First-principles data

| formula | space group | method | colour CIELAB (L*) | colour CIELAB (a*) | colour CIELAB (b*) | colour CIELAB (C*) |
|---|---|---|---|---|---|---|
| YInSn | P3m1 | r²SCAN | 76 | 0.00 | -6 | 6 |